Computed values

Task: estimate the r2SCAN on HSE06 geometries result for Ir on Si's site in 4H-SiC (P63mc) (4H polytype, charge -1, spin 1, on the hexagonal site of Si, about Cs symmetry, nucleus: Ir with 4 C at 2.01 to 2.08 Å, part of the defect and with the most spin) (remark: transition-metal guests' couplings missed their lab check; the ground state is unsure; the orbital term is left out, and may be large; the isotropic part lacks core polarization; in a test radical the isotropic part was over 25% off the all-electron value).
Answer: anisotropic ¹⁹³Ir hyperfine constant b (A∥ = a + 2b) -12.4 MHz

Q: What does DD-PBE0 on HSE06 geometries give for the point defect Ir_Ga in wurtzite gallium(III) nitride (P6₃mc) (charge -1, spin 3/2, about C3v symmetry, nucleus: Ir with 4 N at 2.11 to 2.14 Å, part of the defect and with the most spin) (remark: transition-metal guests' couplings missed their lab check; the orbital term is left out, and may be large; the isotropic part lacks core polarization)?
A: The anisotropic ¹⁹³Ir hyperfine constant b (A∥ = a + 2b) is 1.21 MHz.

Q: What does DD-PBE0 on HSE06 geometries give for the point defect Irᵢ in alpha-aluminium oxide (R3̄c) (charge -2, spin 1/2, about C1 symmetry, nucleus: Ir with 4 Al at 2.21 to 2.53 Å and 4 O at 2.28 to 2.51 Å, part of the defect and with the most spin) (remark: transition-metal guests' couplings missed their lab check; a lower, rearranged state exists; the orbital term is left out, and may be large; the isotropic part lacks core polarization)?
A: The anisotropic ¹⁹³Ir hyperfine constant b (A∥ = a + 2b) is 9.09 MHz.